Cu3InY2 in P4mm, #99
functional: mBEEF
density of states within about 0.2 eV of the Fermi level: 0.586 states/eV per atom

AlPtRhTi in I-4m2, #119
functional: DFT (LDA)
remark: doubtful: the average over energy may be far from the value at the Fermi level itself, and can even change the other way
density of states within about 0.2 eV of the Fermi level: 0.529 states/eV per atom

Al3Co2 in P-3m1
functional: AM05
density of states within about 0.2 eV of the Fermi level: 0.788 states/eV per atom
shear modulus (Hill average): 85.55 GPa
Young's modulus (Hill average): 215.3 GPa
elastic constant C11: 257.9 GPa
elastic constant C12: 106.4 GPa
elastic constant C13: 73.16 GPa

Ta2Cu in I4/mcm
functional: DFT-PBEsol
density of states within about 0.2 eV of the Fermi level: 0.714 states/eV per atom
shear modulus (Hill average): 97.70 GPa
Young's modulus (Hill average): 254.8 GPa
elastic constant C11: 328.0 GPa
elastic constant C12: 157.6 GPa
elastic constant C13: 161.0 GPa

CuSnSr in P4/nmm, #129
functional: HISS+SOC
density of states within about 0.2 eV of the Fermi level: 0.435 states/eV per atom

CuGa2La in R-3m, #166
functional: HSE12s
density of states within about 0.2 eV of the Fermi level: 0.391 states/eV per atom
mean Fermi velocity: 6.487 10⁵ m/s

Sn2AsS in R-3m, -3.6% uniaxial strain along [11-20]
functional: MS-PBEl
density of states within about 0.2 eV of the Fermi level: 0.460 states/eV per atom
mean Fermi velocity: 7.259 10⁵ m/s

Zn2Cu in P4/nmm, -3.6% biaxial strain in the (001) plane, other dimensions held
functional: DFT (r2SCAN)
density of states within about 0.2 eV of the Fermi level: 0.200 states/eV per atom
energy relative to the unstrained cell: 27.28 meV/atom
mean in-plane stress, positive in tension: -10.14 GPa

MgPb5 in P-62m, #189
functional: DFT (r2SCAN)
density of states within about 0.2 eV of the Fermi level: 0.525 states/eV per atom

Ca3Ge4Sr in Cm, #8
functional: DFT (LDA)
density of states within about 0.2 eV of the Fermi level: 0.427 states/eV per atom

Ti2WPt in Fm-3m
functional: DFT (LDA)
remark: doubtful
density of states within about 0.2 eV of the Fermi level: 0.327 states/eV per atom

Ba2CuSr2 in P4/mmm, #123
functional: rSCAN
density of states within about 0.2 eV of the Fermi level: 0.956 states/eV per atom